Simulation summary

According to CCSD(T)//ωB97X-D3(BJ), the polar dissociation of an isolated AlCl2(NH3) molecule to AlCl(NH3)⁺ and Cl⁻ by electron impact (remark: not checked against measurements) has a 0 K thermochemical threshold energy of 7.45 eV. According to CCSD(T)//ωB97X-D3(BJ), the gas-phase dissociative electron attachment e⁻ + ZrMe4 → ZrMe3 + CH3⁻ (remark: not checked against measurements) has a 0 K thermochemical threshold energy of 3.16 eV.